Calculated properties

Crystal; Space group; Case; Method; Remark; Result
α-Al2O3; R-3c; Ge on Al's site next to Zn on Al's site, charge -1, spin 1/2, about C3 symmetry, nucleus: Al with 6 O at 1.83 to 2.00 Å, 3.46 Å from the atom with the most spin, mean of 3 alike; HSE06; "this charge is never the stable one; the isotropic part lacks core polarization"; "isotropic component of the aluminum-27 hyperfine interaction 7.11 MHz; b(²⁷Al) = (A∥ − A_iso)/2 0.61 MHz"
reaction Cu(Me-amd)* → Cu(CH3NC(CH3)NCH2)* + H* on Al-terminated θ-CuAl2(001) precovered with 6.2 C2H5 per nm²; -; 1.46 nm² cell, Me-amd: N,N'-dimethylacetamidinate; harmonic transition-state theory on r²SCAN+rVV10//rev-vdW-DF2; "the same calculation in rev-vdW-DF2 missed its lab check on clean surfaces' barriers; the layer has a lower arrangement that the search missed; the surface itself rearranges; the layer rearranges into a higher form than its reference, and a lower one may exist; may be too fast, as any rise to the separated fragments isn't counted"; log10(reaction probability per collision from the gas) at 300 °C, site blocking by the layer ignored 0.0
bimolecular gas-phase exchange Co(CH2CHCH2)(CO)3 + AlI3 → CoI(CO)3 + Al(CH2CHCH2)I2; -; -; ωB97X-D3(BJ); -; "TS entropy at 298 K and 1 bar relative to separated reactants (singlet pathway, step 1 of 2) -197.2 J/(mol K); zero-point energy contribution to the transition-state enthalpy relative to the separated reactants (singlet pathway, step 1 of 2) 2.2 kJ/mol"
α-quartz SiO2; -; carbon-vacancy pair (C_Si–V_O), net spin moment: 0 μB for charge +2, 1 μB for charge +1, metastable defect configuration for charge +1; HISS; "one charge is never the lowest (negative U); an unsure charge correction; this method missed its lab check"; "(2+/+) CTL above the VBM 5.10 eV; (2+/+) CTL below the CBM 3.88 eV"
Ru; P63/mmc, #194; randomly distributed substitutional Sn on Ru sites, defect-to-lattice-site ratio 3.1:100, frozen ions, orientationally averaged; LDA + Kubo-Greenwood on PBEsol geometries; -; "ρ0 24.1 micro-ohm cm; concentration-normalised residual resistivity of the defects 7.7 μΩ cm per % of sites"
clean (100) surface of TiN; -; "surface Ti atom (bonded to 5 N, and to Zn of the adsorbate; 0.1 Å below the adsorbate-free surface's top heavy atom) beside the adsorbed product of the step ZnEt* → Zn* + Et* (earlier: ZnEt2 dissociates at its bond to Et), areal coverage of 0.86 per square nanometer"; RPBE ΔSCF on r²SCAN+rVV10 geometries; "its lab check passed, but had no case like this; its calibration, in a metal, may not carry over; the product may have lower forms"; EB(Ti 2p3/2) (EF = 0, calibrated to one experimental line) 454.78 eV
the gas-phase protolysis Ta(CH3O)4(NH2) + NH3 → Ta(CH3O)3(NH2)2 + CH3OH; -; -; transition-state theory with Eckart tunneling on r²SCAN-D4//ωB97X-D3(BJ); the same calculation in ωB97M-V missed its lab check on rates; "log₁₀ of the second-order rate constant (cm³ molecule⁻¹ s⁻¹) in the infinite-pressure limit at 100 °C -16.6; log₁₀ of the second-order rate constant (cm³ molecule⁻¹ s⁻¹) in the infinite-pressure limit at 200 °C -15.9; log₁₀ of the second-order rate constant (cm³ molecule⁻¹ s⁻¹) in the infinite-pressure limit at 300 °C -15.6; log₁₀ of the second-order rate constant (cm³ molecule⁻¹ s⁻¹) in the infinite-pressure limit at 400 °C -15.3"
reactant complex for gas-phase oxidative addition of SiHCl3 to MoCl4 to give MoH(SiCl3)Cl4; -; spin triplet; ωB97X-D3(BJ); -; "silicon–hydrogen distance for the bond that the reaction cleaves 1.46 Å; Mayer bond order (MBO) of the Si–H bond cleaved during the reaction 0.94; distance between the Mo and Si atoms that become bonded in the reaction 3.78 Å; Mayer bond index of the Mo-Si bond that the reaction creates 0.00; distance between the Mo and H atoms that become bonded in the reaction 3.44 Å; Mayer bond index of the Mo-H bond that the reaction creates 0.00"
amorphous Ga2O3; -; "Ga atom (bonded to 5 O; 3.58 Å from the defect) at an O vacancy with one H 2.9 Å away (charge -1; as H on metal; the missing O was bonded to 3 Ga; the metals nearest to the vacant site are Ga at 1.3 Å, Ga at 1.6 Å, Ga at 2.6 Å, Ga at 3.5 Å and Ga at 3.5 Å)"; r2SCAN; "such values missed their lab check; a learned potential made the glass; metals trap two of the electrons"; "⁷¹Ga C_Q -11.2 MHz; asymmetry ηQ of the quadrupole coupling tensor 0.64"
reaction Co(Me-amd)2* → Co(CH3NC(CH2)NCH3)(Me-amd)* + H* on Si-terminated CoSi2(111) precovered with 2.7 N(CH3)2 per nm²; -; 1.49 nm² cell, Me-amd: N,N'-dimethylacetamidinate; harmonic transition-state theory on optB88-vdW//rev-vdW-DF2; "the same calculation in rev-vdW-DF2 missed its lab check on clean surfaces' barriers; an adsorbed state may be short-lived; may be too fast, as any rise to the separated fragments isn't counted"; "log10(k1/s⁻¹), forward step, T = 200 °C 5.7; log10(k1/s⁻¹), forward step, T = 300 °C 6.9; log10(k1/s⁻¹), forward step, T = 400 °C 7.8"
MoSi2; I4/mmm, #139; scandium impurity atoms dissolved, chemical potentials bounded by the elemental phases or spontaneous vacancy formation, competing compounds not considered; PBEsol on r²SCAN geometries; "the same calculation in r2SCAN missed its lab check; may not be converged with the cell's size; this route is in doubt"; "activation energy for Mo-vacancy-mediated diffusion at equilibrium under Mo-rich conditions, referenced to the most stable site 10.95 eV; equilibrium activation energy Q for diffusion via Mo vacancies in the Si-rich limit, measured from its lowest-energy site 7.98 eV"
cubic BN; -; titanium-for-boron substitution (Ti_B), charge 0, spin 1/2, about D2d symmetry, nucleus: Ti with 4 N at 1.85 Å, part of the defect and with the most spin; DD-PBE0 on HSE06 geometries; "transition-metal guests' couplings missed their lab check; the orbital term is left out, and may be large"; axial component of the ⁴⁷Ti hyperfine tensor, (A∥ − a_iso)/2 15.7 MHz
amorphous indium gallium oxide with an atomic In:Ga ratio of 1:5; -; O atom (neighbours Ga at 1.87 Å (which has 4 O), Ga at 2.06 Å (5 O), In at 2.12 Å (6 O)), quenched sample no. 4, free of defects, convolved with a 1 eV broadening function, energies calibrated on the observed peak of ZnO; LAK with a full core hole on r²SCAN geometries; "not checked against measurements; a learned potential made the glass"; "X-ray absorption cross-section σ at O K-edge peak 1 of 3 1.13 Mb; σ_peak (O K-edge, 2nd of 3 peaks) 0.63 Mb; absolute height of the 3rd of 3 oxygen K-edge absorption peaks 0.75 Mb"
bixbyite In2O3; -; zirconium-vacancy pair (Zr_In–V_In), ground-state configuration in each charge state; r2SCAN; not checked against measurements; "relaxation volume of the defect with charge -2, electron chemical potential at the VBM 4.7 Å³; relaxation volume for q = -2, EF at the CBM -6.1 Å³; min. slope of formation energy vs. (001) biaxial tensile strain across orientational variants of the defect, q = -2, EF = VBM -69 meV/%; biaxial strain coefficient of the defect formation energy ((001) plane, tensile positive), highest value over all orientations, charge state -2, Fermi energy at the valence-band edge -40 meV/%; rate of change of the formation energy with uniaxial-stress tensile strain along [110], q = -2, Fermi energy at the valence band edge, lowest value over orientations -50 meV/%; strain coefficient of the formation energy (tension positive) for uniaxial loading along [110] with free lateral relaxation, most positive over orientations, charge -2, Fermi level at EV 12 meV/%"
step in which adsorbed CHCHCCHO and adsorbed O react to give adsorbed CHCHCCO and adsorbed OH on Rh(100); -; -; harmonic transition-state theory on optB88-vdW//rev-vdW-DF2; the same calculation in rev-vdW-DF2 missed its lab check on barriers; "base-10 logarithm of the per-site forward rate constant in s⁻¹ at 200 °C and unit coverages -2.5; base-10 logarithm of the per-site forward rate constant in s⁻¹ at 300 °C and unit coverages 0.2; base-10 logarithm of the per-site forward rate constant in s⁻¹ at 400 °C and unit coverages 2.1; log10 of the backward rate constant in site⁻¹ s⁻¹ at 300 °C and unit coverages 0.6"
amorphous In-Ga-Zn oxide (In:Ga:Zn = 3:2:1); -; "Ga atom (bonded to 4 O; 2.95 Å from the defect) (the lower in shift of 2 such) at an O vacancy (charge +2; the missing O was bonded to 1 In and 2 Ga; nearest metals Ga at 1.7 Å, In at 2.3 Å, Ga at 2.9 Å, Ga at 3.0 Å and In at 3.5 Å)"; r2SCAN; "not checked against measurements; a learned potential made the glass; without the cell's charged background, about 0.2 eV higher per unit of positive charge; with the core hole its sign may differ"; "initial-state Ga 1s core-level binding energy shift relative to the Ga average in the defect-free film -0.05 eV; Ga 1s binding energy shift in the initial-state approximation, relative to the same atom without the defect 0.02 eV"
amorphous gallium zinc oxide with an atomic Ga:Zn ratio of 1:2; -; "O atom (bonded to 4 Zn; 2.85 Å from the defect) at an O vacancy holding one H (charge -1; as H on metal; the missing O was bonded to 1 Ga and 3 Zn; nearest metals Zn at 1.3 Å, Ga at 1.7 Å, Zn at 2.0 Å, Zn at 2.1 Å and Zn at 3.2 Å)"; HSE06 on r²SCAN geometries; "such values missed their lab check; a learned potential made the glass; it may ionize in a larger cell; metals trap two of the electrons, and in HSE06 such forms are almost never as stable as charge +1"; ¹⁷O quadrupole coupling constant (C_Q) 5.98 MHz
a-HfO2/a-InGaZn4O7 stack; -; "Ga atom (bonded to 4 O at 1.82 to 1.93 Å; 2.8 Å from the defect's centre; 0.8 Å into the amorphous InGaZn4O7 from the interface) at an O vacancy (charge +2; 0.6 Å into the amorphous InGaZn4O7 from the interface) in a stack"; PBEsol ΔSCF on HSE06 geometries; "atoms' shifts narrowly missed their lab check; one small model of the interface; includes a wider rearrangement of the stack"; "EB(Ga 2p, with defect) − EB(Ga 2p, same atom without defect) 0.12 eV; initial-state Ga 2p binding energy shift relative to the same atom in the defect-free structure 0.16 eV; final-state (screening) contribution to the Ga 2p binding energy shift relative to the same atom in the defect-free structure -0.04 eV"
bimolecular gas-phase exchange WHF5 + BH3 → WH2F4 + BH2F; -; -; r²SCAN-D4//ωB97X-D3(BJ) (ωB97X-V for some structures); not checked against measurements; 298 K enthalpy of the transition structure for elementary step 2 of 2 on the singlet PES relative to infinitely separated reactants -52.3 kJ/mol
amorphous In-Ga-Zn oxide (In:Ga:Zn = 2:3:1); -; "O atom (bonded to 4 Ga; 2.63 Å from the defect) at an O vacancy (charge 0; the missing O was bonded to 1 In, 2 Ga and 1 Zn; nearest metals In at 1.6 Å, Ga at 1.7 Å, Ga at 2.3 Å, Zn at 2.8 Å and Ga at 3.4 Å)"; r2SCAN; "not checked against measurements; a learned potential made the glass; with the core hole its sign may differ"; "initial-state O 1s core-level binding energy shift relative to the O average in the defect-free film 0.26 eV; O 1s binding energy shift in the initial-state approximation, relative to the same atom without the defect 0.10 eV"
the reaction Ir(hfac)(CO)2* → Ir(hfac)(CO)* + CO* on Ir(111) precovered with 7.4 Si per nm²; -; 1.61 nm² cell, hfac: hexafluoroacetylacetonate; rev-vdW-DF2; the barrier may be too high, as the path starts above the reactants' lowest state; "length of the breaking Ir-C bond in the transition state 2.62 Å; magnitude of the TS imaginary frequency with the slab atoms held fixed 152 cm-1; Bader charge on the adsorbate in the transition state (net) -2.62 e; ZPE correction to Ea,fwd -0.06 eV"
one Zn atom filling a single Si vacancy 5.1 Å beneath the Si/Ti-terminated (0001) facet of Ti5Si3; -; -; BEEF-vdW on rescaled rev-vdW-DF2 geometries; the same calculation in rev-vdW-DF2 missed its lab check on pure metals; ΔE_sub (Zn from Zn(s), Si to Si(s)) 1.87 eV
F-covered monoclinic HfO2(-111), 18.3 F atoms/nm²; -; ligand transfer F* + SiBr4 → Br* + SiFBr3, which hands Br to a top Hf atom (originally bonded to 5 F and 3 O), 1.31 nm² slab cell; ωB97M-V//r²SCAN+rVV10; "r2SCAN+rVV10 missed its lab check on barriers; a higher saddle may lie on the way; a lower path may exist; the starting site has a lower form; the surface is metastable, as it has a lower form"; "activation energy from the adsorbed state 1.09 eV; energy of the TS referenced to the separated reactants 0.53 eV; Ea,rev (from the adsorbed products) 0.54 eV"
Al_5 cluster on the clean GaN(10-10) surface; -; most stable configuration found, no reaction with the surface; rev-vdW-DF2; "the same calculation in r2SCAN+rVV10 missed its lab check; the intact adatom is only metastable"; −E_form per atom of the adsorbed cluster, relative to isolated adatoms (positive = stable) 0.62 eV